Computed values

With PBE+D3(BJ), we obtain for hexagonal TaMo3S8 (space group P-6m2) a V/N of 17.7 Å^3/atom. Calculations on BaAl2SnO6 (space group P4/mmm) with DFT (PBE) yield a theoretical band gap of 0.00 eV.